Simulation summary

| Crystal | Case | Theory | Remark | Result |
|---|---|---|---|---|
| a-InGaZnO4 cooled at a rate of 270 × 10¹² K/s | Zn atom (bonded to 4 O; to 5 O without the defect; 2.27 Å from the defect) at an O vacancy holding two H (charge +2; as one H on metal and a hydroxyl; the missing O was bonded to 1 In, 1 Ga and 2 Zn; nearest metals Ga at 1.8 Å, Zn at 2.1 Å, In at 2.3 Å, Zn at 2.5 Å and Zn at 3.3 Å) | DFT-r2SCAN | such values missed their lab check; a learned potential made the glass | ⁶⁷Zn NMR quadrupolar coupling parameter C_Q -23.9 MHz; quadrupolar asymmetry parameter η_Q 0.52 |
| a-In–Ga–Zn–O with cation ratio In:Ga:Zn = 5:1:6 | Zn atom (bonded to 4 O and 1 H; to 5 O without the defect; 1.96 Å from the defect) at an O vacancy holding one H (charge +1; as H on metal; the missing O was bonded to 1 In, 1 Ga and 2 Zn; nearest metals Ga at 1.8 Å, Zn at 2.0 Å, In at 2.1 Å, Zn at 2.7 Å and Zn at 3.0 Å) | HSE06 on r2SCAN geometries | such values missed their lab check; a learned potential made the glass | ⁶⁷Zn NMR quadrupolar coupling parameter C_Q -13.0 MHz |
| non-crystalline In-Zn oxide of metal composition In:Zn = 1:5 | Zn atom (bonded to 4 O; 3.62 Å from the defect) at an O vacancy holding one H (charge +1; as H on metal; the missing O was bonded to 1 In and 4 Zn; nearest metals Zn at 1.8 Å, Zn at 2.2 Å, In at 2.2 Å, Zn at 2.6 Å and Zn at 2.7 Å) | HSE06 on r2SCAN geometries | such values missed their lab check; a learned potential made the glass | ⁶⁷Zn NMR quadrupolar coupling parameter C_Q -24.0 MHz |
| non-crystalline In-Zn oxide of metal composition In:Zn = 2:1 | Zn atom (bonded to 4 O at 1.91 to 2.08 Å), defect-free quenched configuration #2 | LAK on r2SCAN geometries | such values missed their lab check; a learned potential made the glass; the sign means little, as η is near 1 | ⁶⁷Zn NMR quadrupolar coupling parameter C_Q 16.0 MHz |
| a-In–Ga–Zn–O with cation ratio In:Ga:Zn = 1:3:6 | Zn atom (bonded to 4 O; 2.23 Å from the defect) at an O vacancy (charge +2; the missing O was bonded to 1 In and 3 Zn; nearest metals Zn at 2.2 Å, In at 2.4 Å, Zn at 2.8 Å, Ga at 3.0 Å and Zn at 3.0 Å) | DFT-r2SCAN | such values missed their lab check; a learned potential made the glass | ⁶⁷Zn NMR quadrupolar coupling parameter C_Q 16.5 MHz; quadrupolar asymmetry parameter η_Q 0.82 |
| amorphous In-Ga-Zn oxide (In:Ga:Zn = 2:3:1) | Zn atom (bonded to 4 O at 1.93 to 2.05 Å), defect-free, quenched sample 2 | LAK on r2SCAN geometries | such values missed their lab check; a learned potential made the glass | ⁶⁷Zn NMR quadrupolar coupling parameter C_Q 23.1 MHz |
| non-crystalline In-Zn oxide of metal composition In:Zn = 1:2 | Zn atom (bonded to 4 O at 1.90 to 2.15 Å), defect-free quenched configuration #2 | DFT-r2SCAN | such values missed their lab check; a learned potential made the glass | ⁶⁷Zn NMR quadrupolar coupling parameter C_Q 25.8 MHz; quadrupolar asymmetry parameter η_Q 0.80 |
| non-crystalline In-Zn oxide of metal composition In:Zn = 1:1 | Zn atom (bonded to 5 O; 3.76 Å from the defect) at an O vacancy holding two H (charge +2; as one H on metal and a hydroxyl; the missing O was bonded to 4 In; nearest metals In at 2.0 Å, In at 2.1 Å, In at 2.4 Å, In at 2.6 Å and In at 3.5 Å) | DFT-r2SCAN | such values missed their lab check; a learned potential made the glass | ⁶⁷Zn NMR quadrupolar coupling parameter C_Q -25.1 MHz; quadrupolar asymmetry parameter η_Q 0.71 |
| non-crystalline Ga-Zn oxide of metal composition Ga:Zn = 1:5 | Zn atom (bonded to 4 O; 3.57 Å from the defect) at interstitial H (charge -1; as H on metal; nearest metals Zn at 1.7 Å, Zn at 2.0 Å, Zn at 2.2 Å, Zn at 3.0 Å and Ga at 3.2 Å) | HSE06 on r2SCAN geometries | such values missed their lab check; a learned potential made the glass; usually not the lowest form at this charge; the sign means little, as η is near 1 | ⁶⁷Zn NMR quadrupolar coupling parameter C_Q -14.1 MHz |
| amorphous Ga-Zn oxide (Ga:Zn = 1:2) | Zn atom (bonded to 4 O; 3.71 Å from the defect) at interstitial H (charge -1; as H on metal; nearest metals Zn at 1.7 Å, Zn at 1.7 Å, Zn at 2.6 Å, Ga at 2.6 Å and Zn at 3.4 Å) | HSE06 on r2SCAN geometries | such values missed their lab check; a learned potential made the glass; usually not the lowest form at this charge | ⁶⁷Zn NMR quadrupolar coupling parameter C_Q 22.0 MHz |
| amorphous In-Ga-Zn oxide (In:Ga:Zn = 2:1:2) | Zn atom (bonded to 4 O at 1.95 to 2.12 Å), defect-free, quenched sample 4 | HSE06 on r2SCAN geometries | such values missed their lab check; a learned potential made the glass | ⁶⁷Zn NMR quadrupolar coupling parameter C_Q 21.7 MHz |
| a-In–Ga–Zn–O with cation ratio In:Ga:Zn = 1:1:2 | Zn atom (bonded to 4 O at 1.94 to 2.09 Å), defect-free quenched configuration #2 | HSE06 on r2SCAN geometries | such values missed their lab check; a learned potential made the glass | ⁶⁷Zn NMR quadrupolar coupling parameter C_Q 30.9 MHz |
| a-In–Ga–Zn–O with cation ratio In:Ga:Zn = 1:2:1 | Zn atom (bonded to 5 O; 3.44 Å from the defect) at an O vacancy holding one H (charge +1; as H on metal; the missing O was bonded to 1 In, 2 Ga and 1 Zn; nearest metals Zn at 1.9 Å, In at 2.0 Å, Ga at 2.4 Å, Ga at 2.9 Å and Ga at 3.2 Å) | LAK on r2SCAN geometries | such values missed their lab check; a learned potential made the glass; includes a lasting rearrangement of the glass; the sign means little, as η is near 1 | ⁶⁷Zn NMR quadrupolar coupling parameter C_Q -16.4 MHz |
| a-In–Ga–Zn–O with cation ratio In:Ga:Zn = 1:1:4 | Zn atom (bonded to 4 O and 2 H; to 4 O without the defect; 1.79 Å from the defect) at an O vacancy holding two H (charge 0; as two H on metals; the missing O was bonded to 2 Ga and 1 Zn; nearest metals Zn at 1.9 Å, Ga at 1.9 Å, Ga at 2.1 Å, Ga at 3.0 Å and Ga at 3.1 Å) | DFT-r2SCAN | such values missed their lab check; a learned potential made the glass; includes a lasting rearrangement of the glass | ⁶⁷Zn NMR quadrupolar coupling parameter C_Q 10.7 MHz; quadrupolar asymmetry parameter η_Q 0.77 |
| non-crystalline In-Zn oxide of metal composition In:Zn = 1:3 | Zn atom (bonded to 4 O; 3.61 Å from the defect) at an O vacancy (charge 0; the missing O was bonded to 1 In and 3 Zn; nearest metals Zn at 1.4 Å, Zn at 1.8 Å, In at 2.0 Å, Zn at 2.5 Å and Zn at 3.1 Å) | DFT-r2SCAN | such values missed their lab check; a learned potential made the glass; the structure isn't a minimum in HSE06; the sign means little, as η is near 1 | ⁶⁷Zn NMR quadrupolar coupling parameter C_Q 19.3 MHz; quadrupolar asymmetry parameter η_Q 0.91 |
| a-In–Ga–Zn–O with cation ratio In:Ga:Zn = 2:1:1 | Zn atom (bonded to 5 O at 1.96 to 2.42 Å), defect-free quenched configuration #4 | HSE06 on r2SCAN geometries | such values missed their lab check; a learned potential made the glass | ⁶⁷Zn NMR quadrupolar coupling parameter C_Q 34.1 MHz |
| a-In–Ga–Zn–O with cation ratio In:Ga:Zn = 5:1:3 | Zn atom (bonded to 5 O at 1.90 to 2.42 Å), defect-free quenched configuration #4 | HSE06 on r2SCAN geometries | such values missed their lab check; a learned potential made the glass | ⁶⁷Zn NMR quadrupolar coupling parameter C_Q -27.0 MHz |
| a-In–Ga–Zn–O with cation ratio In:Ga:Zn = 3:1:2 | Zn atom (bonded to 4 O; 2.79 Å from the defect) at interstitial H (charge -1; as a hydroxyl; nearest metals In at 2.4 Å, In at 2.5 Å, Ga at 2.6 Å, Zn at 2.7 Å and Zn at 2.8 Å) | DFT-r2SCAN | such values missed their lab check; a learned potential made the glass; metals trap two of the electrons, and in HSE06 such forms are almost never as stable as charge +1 | ⁶⁷Zn NMR quadrupolar coupling parameter C_Q -21.2 MHz; quadrupolar asymmetry parameter η_Q 0.21 |